HSE06 ΔSCF on r2SCAN+rVV10 geometries predicts that a C atom (bonded to H and 2 C) of intact adsorbed hexafluoroacetylacetone (enol) on bare GaAs(110) (coverage 0.74 per nm²) (remark: not checked against measurements) has a chemical shift ΔEb of the C 1s binding energy relative to the C site bonded to H and 2 C in gas-phase hfacH of -2.81 eV.
PBEsol ΔSCF on r2SCAN+rVV10 geometries predicts that a C atom (in C6H18HfN3; bonded to 3 H and N; C-N 1.47 Å; one of 5 alike) of the adsorbed product of the step Hf(NMe2)4 → Hf(NMe2)3* + NMe2* on bare Ta(110) (coverage 0.81 per nm²) (remark: not checked against measurements; the product may have lower forms) has a core-level C 1s binding-energy shift (relative to C bonded to 3 H and N in gaseous Hf(NMe2)4, a mean over 8 such atoms, after adding the adsorbate-free surface's work function) of -0.42 eV.
PBEsol ΔSCF on r2SCAN+rVV10 geometries gives a C atom (bonded to 2 C and O) of intact adsorbed hexafluoroacetylacetone (enol) on bare Ge(100) slab with p(2×2) dimer buckling (coverage 0.78 per nm²) (remark: not checked against measurements; less sure, as electrons probably drifted into a level that the hole pulls down) a C 1s binding energy shift relative to C bonded to O and 2 C in gas-phase Hhfac (heavy-atom neighbors at 1.23, 1.43 and 1.54 Å) of -3.47 eV.
HSE06 ΔSCF gives a C atom (bonded to 1 H at 1.10 Å and 3 Si at 1.89 Å; bonded to the added H; 3.0 Å into the 4H-SiC from the interface) at interstitial H (charge +1; 2.1 Å into the 4H-SiC from the interface) in a stack of SiO2/4H-SiC(1-100) (remark: atoms' shifts narrowly missed their lab check; one small model of the interface) a C 1s core-level shift relative to the same atom in the defect-free structure of 1.14 eV.
PBEsol ΔSCF on r2SCAN geometries gives C on B's site next to a vacancy of N in h-BN (P63/mmc) (at the measured lattice, charge 0, atom: C with 2 N at 1.38 Å, part of the defect) (remark: such values missed their lab check) a ΔEB(C 1s) relative to C_N (q = -1) of 5.41 eV.
RPBE ΔSCF on r2SCAN+rVV10 geometries predicts that a C atom (bonded to H and 2 C, and to 2 Ru of the surface) of intact adsorbed (benzene)(1,3-cyclohexadiene)ruthenium on clean Ru(0001) (coverage 0.99 per nm²) (remark: not checked against measurements; partly dissociated, with a bond stretched by over 18%) has a core-level C 1s binding-energy shift (relative to C bonded to H, 2 C and Ru in gaseous Ru(C6H6)(chd), a mean over 6 such atoms, after adding the adsorbate-free surface's work function) of -0.81 eV.
PBEsol ΔSCF on r2SCAN+rVV10 geometries gives a C atom (in C6H15InN; bonded to 2 H, C and In) of the adsorbed product of the step O-H* + InMe2(dmp) → O-InMe(dmp)* + CH4 (dmp = 3-dimethylaminopropyl) on hydroxylated wurtzite ZnO(0001), with 5.6 bridging OH per nm² (coverage 0.92 per nm²) (remark: not checked against measurements; the slab has an unscreened polarization field; the product may have lower forms) a core-level C 1s binding-energy shift (relative to C bonded to 2 H, C and In in gaseous InMe2(dmp)) of -1.65 eV.
r2SCAN ΔSCF on r2SCAN+rVV10 geometries predicts that a C atom (bonded to 3 H and N; one of 6 alike) of intact adsorbed Sb(NMe2)3 on clean Cu(111) (coverage 1.14 per nm²) (remark: not checked against measurements) has a core-level C 1s binding-energy shift (relative to C bonded to 3 H and N in gaseous Sb(NMe2)3, after adding the adsorbate-free surface's work function) of -1.10 eV, an initial-state part of the C 1s shift (relative to C bonded to 3 H and N in gaseous Sb(NMe2)3, after adding the adsorbate-free surface's work function) of 1.08 eV and a final-state (screening) part of the C 1s shift (relative to C bonded to 3 H and N in gaseous Sb(NMe2)3, after adding the adsorbate-free surface's work function) of -2.18 eV.
HSE06 ΔSCF on r2SCAN+rVV10 geometries predicts that a C atom (in a molecule with no bond to the surface; bonded to 3 H and C; one of 4 alike) of intact adsorbed Hf(NEtMe)4 on hydroxylated α-Al2O3(0001), with 15.3 bridging OH per nm² (coverage 0.73 per nm²) (remark: not checked against measurements) has a C 1s photoelectron peak shift on the binding-energy scale, taking C bonded to 3 H and one C in vapor-phase TEMAH as zero of -0.39 eV.
r2SCAN ΔSCF on r2SCAN+rVV10 geometries gives a C atom (in C6H18N3Zr; bonded to 3 H and N; one of 6 alike) of the adsorbed product of the step Zr(NMe2)4 → Zr(NMe2)3* + NMe2* on bare (-111) surface of monoclinic HfO2 (coverage 0.76 per nm²) (remark: not checked against measurements; the product may have lower forms) a C 1s BE shift relative to the average over 8 C atoms with 3 H and one N neighbor in free Zr(NMe2)4 molecules of -0.12 eV, an initial-state part of the C 1s shift (relative to C bonded to 3 H and N in gaseous Zr(NMe2)4, a mean over 8 such atoms) of 1.04 eV and a final-state effect on the C 1s BE shift relative to C bonded to 3 H and N in gaseous Zr(NMe2)4, an average over 8 such atoms of -1.16 eV.
r2SCAN ΔSCF on r2SCAN+rVV10 geometries predicts that a C atom (in C12H13Ru; bonded to 2 C and Ru, and to Ru of the surface) of reacted (benzene)(1,3-cyclohexadiene)ruthenium (split into C12H13Ru (on Al and Ru) and H (on Ru)) on clean (110)-oriented RuAl surface (coverage 1.00 per nm²) (remark: not checked against measurements; other products may be lower) has a core-level C 1s binding-energy shift (relative to C bonded to H, 2 C and Ru in gaseous Ru(C6H6)(chd), C-C 1.42 to 1.43 Å, C-Ru 2.13 Å, after adding the adsorbate-free surface's work function) of -0.79 eV, an initial-state part of the C 1s shift (relative to C bonded to H, 2 C and Ru in gaseous Ru(C6H6)(chd), C-C 1.42 to 1.43 Å, C-Ru 2.13 Å, after adding the adsorbate-free surface's work function) of 1.89 eV and a final-state (screening) part of the C 1s shift (relative to C bonded to H, 2 C and Ru in gaseous Ru(C6H6)(chd), C-C 1.42 to 1.43 Å, C-Ru 2.13 Å, after adding the adsorbate-free surface's work function) of -2.68 eV.
r2SCAN ΔSCF on r2SCAN+rVV10 geometries predicts that a C atom (bonded to 3 H and O; one of 4 alike) of intact adsorbed Ti(OMe)4 on clean Rh(111) (coverage 1.01 per nm²) (remark: not checked against measurements) has a core-level C 1s binding-energy shift (relative to C bonded to 3 H and O in gaseous Ti(OMe)4, after adding the adsorbate-free surface's work function) of -1.35 eV, an initial-state part of the C 1s shift (relative to C bonded to 3 H and O in gaseous Ti(OMe)4, after adding the adsorbate-free surface's work function) of 0.92 eV and a final-state (screening) part of the C 1s shift (relative to C bonded to 3 H and O in gaseous Ti(OMe)4, after adding the adsorbate-free surface's work function) of -2.27 eV.
PBEsol ΔSCF on r2SCAN+rVV10 geometries gives a C atom (in CH4AlO; bonded to 3 H and Al) of the adsorbed product of the step O-AlMe2* + H2O → O-AlMe(OH)* + CH4 (earlier: AlMe3 monomer binds at O-H and loses Me as CH4) on hydroxylated hexagonal La2O3(0001), with 10.0 OH per nm² (coverage 0.83 per nm²) (remark: not checked against measurements; one of several forms of this termination; the surface is metastable, as it has a lower form; the product may have lower forms; a little less sure, as it converged slowly) a chemical shift of the carbon 1s binding energy relative to carbon bound to 3 H and Al in vapour-phase trimethylaluminium of -1.70 eV.
r2SCAN ΔSCF on r2SCAN+rVV10 geometries gives a C atom (in C5MoO5; bonded to O and Mo, and to N of the surface; C-O 1.27 Å, C-Mo 2.06 Å, C-surface N 1.44 Å) of reacted Mo(CO)6 (split into C5MoO5 (on N and Si) and CO (on N and Si)) on bare β-Si3N4 (0001) surface (coverage 0.67 per nm²) (remark: not checked against measurements; the surface is metastable, as it has a lower form; other products may be lower; less sure, as electrons probably drifted into a level that the hole pulls down) a core-level C 1s binding-energy shift relative to C bonded to O and Mo in gaseous hexacarbonylmolybdenum of -0.73 eV and a final-state (screening) part of the C 1s shift (relative to C bonded to O and Mo in gaseous hexacarbonylmolybdenum) of -1.98 eV.
HSE06 ΔSCF on r2SCAN+rVV10 geometries gives a C atom (in C4H11GaN2; bonded to 3 H and N; one of 3 alike) of the adsorbed product of the step O-Ga(NMe2)2* + H → O-Ga(NMe2)(NMeCH2)* + H2 (earlier: Ga(NMe2)3 monomer binds at O-H and loses NMe2 as HNMe2) on SiO2(101) (α-cristobalite, single SiOH: 4.9 nm⁻²) (coverage 0.61 per nm²) (remark: not checked against measurements; the product may have lower forms) a core-level C 1s binding-energy shift (relative to C bonded to 3 H and N in gaseous Ga(NMe2)3) of 0.44 eV.
r2SCAN ΔSCF on r2SCAN+rVV10 geometries predicts that a C atom (bonded to 3 H and Si; one of 2 alike) of intact adsorbed SiMe2(NMe2)2 on bare MgO(100) (coverage 0.71 per nm²) (remark: not checked against measurements) has a C 1s core-level shift with respect to C bound to 3 H and Si in gaseous bis(dimethylamino)dimethylsilane of -0.09 eV, an initial-state contribution to the C 1s core-level shift relative to C bonded to 3 H and Si in gas-phase SiMe2(NMe2)2 of 0.80 eV and a final-state effect on the carbon 1s binding energy shift measured from C with 3 H and one Si as bonded neighbours in Me2Si(NMe2)2 vapour of -0.89 eV.